- interstitial H in amorphous InGaZnO4 (cooled at 3 K/ps), mean over samples: r²SCAN + transition-state theory (remark: a learned potential made the glass; the activation energy is too high, to judge by measurements) base-10 logarithm of the defect diffusivity in cm²/s at 100 °C in the +1 charge state -17.4, base-10 logarithm of the defect diffusivity in cm²/s at 200 °C in the +1 charge state -14.0, base-10 logarithm of the defect diffusivity in cm²/s at 300 °C in the +1 charge state -11.8, base-10 logarithm of the defect diffusivity in cm²/s at 400 °C in the +1 charge state -10.2